Computed values

We ran r2SCAN on amorphous Ta66Hf19Nb15 oxide (remark: a learned potential made the glass) and found that its low-frequency dielectric constant is 17.7.
When amorphous (Al2O3)0.63(Y2O3)0.29(P2O5)0.08 is calculated with r2SCAN (remark: a learned potential made the glass), the low-frequency dielectric constant is 10.0.
We ran r2SCAN with HSE06's shift on amorphous (SnO2)0.54(ZnO)0.46 (remark: a learned potential made the glass) and found that its refractive index (633 nm) is 2.079.
When amorphous Al56Si34Y10 oxide is calculated with r2SCAN (remark: a learned potential made the glass), the low-frequency dielectric constant is 7.39.
When amorphous Si62Ba28La10 oxide is calculated with r2SCAN (remark: a learned potential made the glass), the low-frequency dielectric constant is 9.49.
When amorphous Ga23Ge28Se49 (at.%) is calculated with r2SCAN (remark: a learned potential made the glass), the low-frequency dielectric constant is 17.2.
When amorphous (SnO2)0.656(GeO2)0.269(In2O3)0.075 is calculated with r2SCAN (remark: a learned potential made the glass), the low-frequency dielectric constant is 14.0.
When amorphous Si0.51Al0.49O1.602N0.102 is calculated with r2SCAN (remark: a learned potential made the glass), the low-frequency dielectric constant is 5.71.
We ran r2SCAN on amorphous Si0.66Zr0.19Mg0.15O1.023N0.551 (remark: a learned potential made the glass) and found that its low-frequency dielectric constant is 9.89.
We ran r2SCAN with HSE06's shift on a-Zr–Al–Sc–O–N (26.2 at.% Zr, 6.5 at.% Al, 5.8 at.% Sc, 43.1 at.% O and 18.5 at.% N) (remark: a learned potential made the glass) and found that its calculated Tauc bandgap Eg is 3.51 eV and its refractive index (633 nm) is 2.334.
We ran r2SCAN+rVV10 on amorphous C50Si30H14B6 (2.695 g/cc) (remark: a learned potential made the glass) and found that its E is 284 GPa, its average bond length is 1.816 Å, its formation energy relative to the pure elements is 0.196 eV per atom and its pressure (−Tr(σ)/3) is 0.13 GPa.
When amorphous (ZrO2)0.93(TiO2)0.07 is calculated with r2SCAN (remark: a learned potential made the glass), the low-frequency dielectric constant is 25.7.
When amorphous Hf48Sc23Al19La10 oxide is calculated with r2SCAN (remark: a learned potential made the glass), the low-frequency dielectric constant is 16.8.
We ran r2SCAN on amorphous (Ga2O3)0.176(ZnO)0.341(SnO2)0.282(SiO2)0.2 (remark: a learned potential made the glass) and found that its low-frequency dielectric constant is 11.6.
We ran r2SCAN on amorphous (ZnO)0.649(In2O3)0.27(Ga2O3)0.081 (remark: a learned potential made the glass) and found that its low-frequency dielectric constant is 13.4.
When amorphous (Al2O3)0.379(SiO2)0.621 is calculated with r2SCAN (remark: a learned potential made the glass), the low-frequency dielectric constant is 6.28.
We ran r2SCAN+rVV10 on amorphous Ge22Se42S27Te9 (remark: a learned potential made the glass) and found that its mass per unit volume is 3.801 g/cm3, its E is 14.3 GPa, its average coordination number is 2.44, its average bond length is 2.342 Å and its formation energy relative to the pure elements is -0.132 eV per atom.
When amorphous (SnO2)0.603(Ga2O3)0.141(In2O3)0.141(WO3)0.115 is calculated with r2SCAN with HSE06's shift (remark: a learned potential made the glass), the calculated Tauc bandgap Eg is 2.94 eV and the refractive index (633 nm) is 2.041.
We ran r2SCAN on amorphous (SnO2)0.78(In2O3)0.189(Ga2O3)0.03 (remark: a learned potential made the glass) and found that its low-frequency dielectric constant is 14.2.
When amorphous (In2O3)0.709(Al2O3)0.109(SnO2)0.182 is calculated with r2SCAN with HSE06's shift (remark: a learned potential made the glass), the refractive index (633 nm) is 2.074.
We ran r2SCAN with HSE06's shift on amorphous (In2O3)0.399(SnO2)0.601 (remark: a learned potential made the glass) and found that its calculated Tauc bandgap Eg is 2.08 eV and its refractive index (633 nm) is 2.115.
When amorphous Fe68Co9P23 (at.%) is calculated with r2SCAN (remark: a learned potential made the glass), the mass per unit volume is 7.171 g/cm3, the average coordination number is 12.2, the average bond length is 2.551 Å and the formation energy relative to the pure elements is -0.143 eV per atom.
We ran r2SCAN+rVV10 on amorphous Si72N28 at 2.377 g/cm³ (remark: a learned potential made the glass) and found that its E is 136 GPa, its average bond length is 2.103 Å, its formation energy relative to the pure elements is -0.298 eV per atom and its pressure (−Tr(σ)/3) is -3.3 GPa.
We ran r2SCAN+rVV10 on amorphous Si6Sb31Te6Se57 (at.%) (remark: a learned potential made the glass) and found that its mass per unit volume is 4.948 g/cm3, its E is 17.8 GPa, its average coordination number is 2.56, its average bond length is 2.590 Å and its formation energy relative to the pure elements is -0.208 eV per atom.
When amorphous B36Mg36Al28 oxide is calculated with r2SCAN+rVV10 (remark: a learned potential made the glass), the mass per unit volume is 2.704 g/cm3, the E is 99.0 GPa, the mean number of nearest neighbours around a cation is 4.10, the average bond length is 1.779 Å and the formation energy relative to the pure elements is -2.89 eV per atom.
When amorphous Co60B28P12 (at.%) is calculated with r2SCAN (remark: a learned potential made the glass), the mass per unit volume is 7.540 g/cm3, the average coordination number is 11.1, the average bond length is 2.327 Å and the formation energy relative to the pure elements is -0.114 eV per atom.
We ran r2SCAN on amorphous Al76Ti24 oxide (remark: a learned potential made the glass) and found that its low-frequency dielectric constant is 12.7.
When amorphous Ge17Te35Se48 (at.%) is calculated with r2SCAN+rVV10 (remark: a learned potential made the glass), the mass per unit volume is 4.799 g/cm3, the E is 16.6 GPa, the average coordination number is 2.42, the average bond length is 2.518 Å and the formation energy relative to the pure elements is -0.0489 eV per atom.
We ran r2SCAN on amorphous In40Zn40Ga10Sn10 oxide (remark: a learned potential made the glass) and found that its low-frequency dielectric constant is 14.9.
We ran r2SCAN with HSE06's shift on amorphous Ga29Se71 (remark: a learned potential made the glass) and found that its refractive index (1550 nm) is 2.630.
When amorphous (HfO2)0.587(TiO2)0.326(Ta2O5)0.087 is calculated with r2SCAN+rVV10 (remark: a learned potential made the glass), the mass per unit volume is 7.691 g/cm3, the E is 122 GPa, the mean number of nearest neighbours around a cation is 6.10, the average bond length is 2.042 Å and the formation energy relative to the pure elements is -3.47 eV per atom.
When amorphous (Al2O3)0.802(SiO2)0.198 is calculated with r2SCAN with HSE06's shift (remark: a learned potential made the glass), the calculated Tauc bandgap Eg is 5.72 eV and the refractive index (633 nm) is 1.646.